{"compound": "Cu2 Lu1 O4(101)", "space_group": "I41/a", "system": "outermost layer O, subsurface LuO and, on the other side, outermost layer O, subsurface O and 3 Cu", "method": "r²SCAN", "mean surface energy γ [J m⁻²]": 1.60, "mean direction-averaged surface stress (tensile positive) [N/m]": 1.1}
{"compound": "Mo1 O4 Sn1(101)", "space_group": "I41md", "system": "outermost layer a half-occupied layer of O, subsurface SnO2, O and Mo and, on the other side, outermost layer a half-occupied layer of O, subsurface Sn", "method": "r²SCAN", "mean surface energy γ [J m⁻²]": 0.88, "mean direction-averaged surface stress (tensile positive) [N/m]": 0.1}
{"compound": "Mg1 Si2 Y2(110)", "space_group": "P4/mbm", "system": "outermost layer 2 Mg, subsurface Y and, on the other side, outermost layer Y, subsurface Si", "method": "r²SCAN", "mean surface energy γ [J m⁻²]": 1.52, "mean direction-averaged surface stress (tensile positive) [N/m]": 0.9}
{"compound": "Ga1 In1 Se4 Zn1(001)", "space_group": "I-4", "system": "outermost layer a half-occupied layer of In, subsurface 2 Se", "method": "r2SCAN+rVV10", "mean surface energy γ [J m⁻²]": 0.89, "offset of occupied surface levels above the VB edge [eV]": 0.54, "energy of the lowest unoccupied surface state below the CBM [eV]": 0.10, "mean direction-averaged surface stress (tensile positive) [N/m]": 0.4}
{"compound": "Ca1 Pt4 Si4 Y1(101)", "space_group": "P4mm", "system": "outermost layer Ca (out of CaY), subsurface PtSi and, on the other side, outermost layer Y (out of CaY), subsurface PtSi", "method": "r²SCAN", "mean surface energy γ [J m⁻²]": 1.33, "mean direction-averaged surface stress (tensile positive) [N/m]": 1.2}
{"compound": "O6 Sn2 Ti1(101)", "space_group": "P42/mnm", "system": "outermost layer O, subsurface Ti and, on the other side, outermost layer O, subsurface SnO", "method": "r²SCAN", "mean surface energy γ [J m⁻²]": 1.53, "mean direction-averaged surface stress (tensile positive) [N/m]": -0.9}
{"compound": "Mg1 N3 O9(001)", "space_group": "Cc", "system": "outermost layer O, subsurface O and O and, on the other side, outermost layer Mg, subsurface 3 O", "method": "r²SCAN", "mean surface energy γ [J m⁻²]": 0.040, "mean direction-averaged surface stress (tensile positive) [N/m]": 0.1}
{"compound": "Hg2CdSe3", "space_group": "Cc", "system": "(110) surface, ending in Hg over Se and Cd and, on the other side, ending in Se over Hg, Se, Hg, Se, Hg, Se and Cd", "method": "r2SCAN+rVV10", "mean surface energy γ [J m⁻²]": 0.44, "mean direction-averaged surface stress (tensile positive) [N/m]": 0.0}
{"compound": "Hf1 Ni2 Pt1(001)", "space_group": "P4/mmm", "system": "outermost layer 2 Ni, subsurface HfPt and, on the other side, outermost layer HfPt, subsurface 2 Ni", "method": "r²SCAN", "mean surface energy γ [J m⁻²]": 2.44, "mean direction-averaged surface stress (tensile positive) [N/m]": 2.6}
{"compound": "C2 Nb3 Sn2 Zr1(10-11)", "space_group": "P3m1", "system": "outermost layer Sn, subsurface Nb and C and, on the other side, outermost layer Zr, subsurface C", "method": "r²SCAN", "mean surface energy γ [J m⁻²]": 1.73, "mean direction-averaged surface stress (tensile positive) [N/m]": 2.4}
{"compound": "Bi12 O20 Ti1(100)", "space_group": "I23", "system": "outermost layer 2 O, subsurface 4 Bi and, on the other side, outermost layer 2 O, subsurface Bi2O2", "method": "r²SCAN", "mean surface energy γ [J m⁻²]": 0.63, "offset of occupied surface levels above the VB edge [eV]": 0.39, "energy of the lowest unoccupied surface state below the CBM [eV]": 0.18, "mean direction-averaged surface stress (tensile positive) [N/m]": -0.2}
{"compound": "Cd1 Ni4 Yb1(111)", "space_group": "F-43m", "system": "outermost layer Cd, subsurface Ni and, on the other side, outermost layer 3 Ni, subsurface Yb", "method": "r²SCAN", "mean surface energy γ [J m⁻²]": 1.79, "mean direction-averaged surface stress (tensile positive) [N/m]": 0.9}